Formula	Symmetry	Method	Remark	Magnetic moment per atom [μB/atom]
Ca₈FeGe	P4/nmm, No. 129	DFT (r2SCAN)	-	0.00
ZnBeTe2	Pna21	r2SCAN+rVV10	-	0.00
CsCoMn₂O₆	P3̄1m, No. 162	r2SCAN+U	the magnetic order is undecided	0.60
BaPbZrPoO6	C2/c	hybrid DFT (HSE06)	-	0.00
NbSI₂	C2, No. 5	r2SCAN+D4	-	0.00
Pb₅Cu₂Se₆	P4mm, No. 99	hybrid DFT (HSE06)	-	0.00
MgAu4Zn3	R-3m	DFT (r2SCAN)	-	0.00
CsF3	R-3m	DFT (r2SCAN)	-	0.00
SrBiO₂I	Pnma, No. 62	r2SCAN+rVV10	-	0.00
Cu₄MgNb₂Te₈	C222, No. 21	DFT (r2SCAN)	-	0.00
InS	R3m, No. 160	HSE06+D3	-	0.00
Sb₂Te₅	R3̄m, No. 166	vdW-DF-cx	-	0.00
Ge3N4	I-43d	DFT (r2SCAN)	-	0.00
ZrH3	R3m	DFT (r2SCAN)	-	0.00
ScHf₃C₄	Cmmm, No. 65	DFT (r2SCAN)	-	0.00
Ca₃YPd₄	Im3̄m, No. 229	DFT (r2SCAN)	-	0.00